DFT results

According to r2SCAN with HSE06 band edges + a polaron self-interaction correction, Sr_{Ga} in zinc-blende gallium monoarsenide (remark: spin-orbit coupling matters here, and is left out; may be too deep; this method missed its lab check) has an ε(0/1-) − Ev of 0.60 eV and an Ec − ε(0/1-) of 0.76 eV.
According to DD-RSH-CAM, Pd on B's site in h-BN (P63/mmc) (remark: less sure for a partly filled d or f shell) has an ε(1+/0) − Ev of 1.88 eV, an Ec − ε(1+/0) of 4.85 eV, an ε(0/1-) − Ev of 3.39 eV, an Ec − ε(0/1-) of 3.34 eV, an ε(1-/2-) − Ev of 5.12 eV and an Ec − ε(1-/2-) of 1.61 eV.
At the DFT-r2SCAN level, the (Si_{Zr}–Hᵢ) defect complex in baddeleyite (zirconium(IV) oxide) (ground-state structure at each charge state q) (remark: not checked against measurements) shows an ε(1+/1-) − Ev of 2.73 eV, a d(ET − EV)/dp, +1/-1 level of 17 meV/GPa and a linear pressure coefficient of E_CBM − ε(+1/-1) of -16 meV/GPa.
At the DFT-HSE06 level, Be on Si's site in 4H-SiC (P63mc) (in its lowest form at each charge) (remark: the spin is unsure; not checked against measurements) shows an ε(0/1-) − Ev of 0.43 eV, a d(ET − EV)/dp, 0/-1 level of 2 meV/GPa and a linear pressure coefficient of E_CBM − ε(0/-1) of 0 meV/GPa. As measured, SiC (6H, P63mc) has a defect level above the valence band of 0.6 eV (for Be, acceptor).
According to HSE06 + a hydrogenic model with r2SCAN's band mass, Al_{Cd} in wurtzite cadmium monosulfide (remark: this method missed its lab check) has an ε(1+/0) − Ev of 2.20 eV and an Ec − ε(1+/0) of 0.03 eV. Experiment gives CdS (P63mc) a defect level below the conduction band of 0.03 eV (for Al, donor, Cd site) and a defect level below the conduction band of 0.03 eV (for Al, donor, on Cd site).
At the DD-RSH-CAM + a hydrogenic model with r2SCAN's band mass level, Alᵢ in magnesium monoxide (MgO) (Fm-3m) (remark: a lower state may be missing; the host's gap may be too wide; this method missed its lab check) shows an ε(1+/0) − Ev of 8.47 eV and an Ec − ε(1+/0) of 0.05 eV.
According to r2SCAN+rVV10, an adatom of Bi on free-standing monolayer GaSe (remark: the same atoms are lower as another defect; such values missed their lab check) has an ε(1-/2-) − Ev of 3.19 eV, an Ec − ε(1-/2-) of -0.60 eV and an ε(-1/-2) − E_vac of -2.89 eV.
According to DD-r2SCAN, Pt_{Ga} in indium gallium zinc oxide (InGaZnO₄) (P2/m) (ordered cation arrangement, most stable geometry at each charge q) (remark: not checked against measurements) has an ε(0/1-) − Ev of 3.02 eV, a d(ET − EV)/dp, 0/-1 level of 9 meV/GPa and a linear pressure coefficient of E_CBM − ε(0/-1) of 14 meV/GPa.
At the DD-r2SCAN level, the (B_{Al}–C_{N}) defect complex in wurtzite aluminium nitride (ground-state structure at each charge state q) (remark: not checked against measurements) shows an ε(2+/0) − Ev of 1.54 eV, a d(ET − EV)/dp, +2/0 level of -17 meV/GPa and a linear pressure coefficient of E_CBM − ε(+2/0) of 61 meV/GPa.
According to DD-PBE0 on r2SCAN geometries, an interstitial La in PSG, P/Si = 0.125 (cell average, taking the minimum-energy configuration from each cell) (remark: not checked against measurements; the glass is a bond-switching model) has an ε(3+/1+) − Ev of 4.86 eV and an ε(1+/0) − Ev of 6.83 eV.
At the DD-RSH-CAM level, Sn_{Ga} in ordered Ga₀.₁₂₅Al₀.₈₇₅N (Cm) (chemically ordered alloy) (remark: this method missed its lab check) shows an ε(1+/1-) − Ev of 5.12 eV and an Ec − ε(1+/1-) of 0.87 eV.
According to DD-RSH-CAM, Cl_{Sb} in zinc-blende gallium(III) antimonide (remark: an unsure finite-size correction; spin-orbit coupling matters here, and is left out) has an ε(2+/0) − Ev of 0.39 eV and an Ec − ε(2+/0) of 0.62 eV.
According to r2SCAN with HSE06 band edges, Bᵢ in alpha-trisilicon tetranitride (remark: a lower state may be missing; a charge may not be stable; the host's gap may be too narrow) has an ε(1-/2-) − Ev of 4.04 eV, an Ec − ε(1-/2-) of 2.09 eV, an ε(2-/3-) − Ev of 4.16 eV and an Ec − ε(2-/3-) of 1.97 eV.
According to dielectric-dependent range-separated hybrid r2SCAN, substitutional Ta on the W site in freestanding 2H-WS₂ monolayer (remark: depends on the cell's size; a charge is only barely stable; such values missed their lab check) has an ε(1+/0) − Ev of 0.07 eV, an Ec − ε(1+/0) of 2.86 eV and an ε(+1/0) − E_vac of -6.36 eV.
According to HISS, Ir_{Al} in sapphire (aluminum(III) oxide) (spin magnetic moments of 3 and 2 μB in charge states +3 and +2, respectively) (remark: this method missed its lab check) has an ε(3+/2+) − Ev of 0.46 eV and an Ec − ε(3+/2+) of 8.98 eV.
According to DFT-HSE06, C_{F} in rhombohedral yttrium oxide fluoride (R-3m) (remark: the host's gap may be too narrow) has an ε(2-/3-) − Ev of 4.93 eV and an Ec − ε(2-/3-) of 1.70 eV.
According to DFT-HSE06, B on Mo's site in 2H-MoSe2 (P63/mmc) (remark: a lower state may be missing; not checked against measurements) has an ε(0/1-) − Ev of 0.53 eV, an Ec − ε(0/1-) of 0.88 eV, an ε(1-/2-) − Ev of 1.10 eV and an Ec − ε(1-/2-) of 0.31 eV.
At the r2SCAN with HSE06 band edges level, Moᵢ in macedonite (lead(II) titanate) (remark: a lower state may be missing; less sure for a partly filled d or f shell; an unsure finite-size correction; the host's gap is unsure) shows an ε(6+/5+) − Ev of 0.77 eV, an Ec − ε(6+/5+) of 2.29 eV, an ε(5+/4+) − Ev of 1.08 eV, an Ec − ε(5+/4+) of 1.98 eV, an ε(4+/2+) − Ev of 1.67 eV and an Ec − ε(4+/2+) of 1.38 eV.
According to DD-RSH-CAM, Re on Si's site in Si2ON2 (Cmc21) (remark: spin-orbit coupling matters here, and is left out; less sure for a partly filled d or f shell; a charge may not be stable; the host's gap may be too wide) has an ε(1-/2-) − Ev of 6.44 eV, an Ec − ε(1-/2-) of 1.67 eV, an ε(2-/3-) − Ev of 6.68 eV and an Ec − ε(2-/3-) of 1.43 eV.
According to DFT-HSE06, substitutional N on the O site in amorphous Ga-Zn-O (Ga:Zn = 2:1) (4-fold O site, pre-defect distances 1.85/1.92 Å to Ga and 2.20/2.24 Å to Zn) (remark: a learned potential made the glass; not checked against measurements, and a related check on crystals missed; one site in one model; may include the glass's own relaxation) has an ε(1+/1-) − Ev of 1.79 eV.
At the DFT-HSE06 level, Li_{In} in cubic indium monophosphide (F-43m) (spin magnetic moments of 1 and 0 μB in charge states -1 and -2, respectively) shows an ε(1-/2-) − Ev of 0.32 eV and an Ec − ε(1-/2-) of 1.03 eV.
According to DD-r2SCAN, interstitial Ta in diamond cubic Si (Fd-3m) (in its lowest form at each charge) (remark: the spin is unsure) has an ε(2+/1+) − Ev of 0.23 eV, a d(ET − EV)/dp, +2/+1 level of -15 meV/GPa and a linear pressure coefficient of E_CBM − ε(+2/+1) of -2 meV/GPa. Experimentally, Si (Fd-3m) has a defect level above the valence band of 0.19 eV (single crystal, for Ta, double donor, interstitial Ta, DLTS).
At the DFT-HSE06 level, S_{O} in ordered Hf₀.₅Zr₀.₅O₂ (P-1) (ordered alloy, host site 2i (neighbors: 1 × Hf, 2 × Zr, 1 × O, ⟨d⟩ = 2.20 Å)) (remark: an unsure finite-size correction; the host's gap may be too narrow) shows an ε(6+/4+) − Ev of 1.24 eV and an Ec − ε(6+/4+) of 4.21 eV.
According to r2SCAN+rVV10, Bi_Sn in free-standing monolayer 1T-SnSe₂ (remark: such values missed their lab check) has an ε(2+/1+) − Ev of -0.74 eV, an Ec − ε(2+/1+) of 1.85 eV, an ε(+2/+1) − E_vac of -7.08 eV, an ε(1+/0) − Ev of 0.01 eV, an Ec − ε(1+/0) of 1.10 eV and an ε(+1/0) − E_vac of -6.33 eV.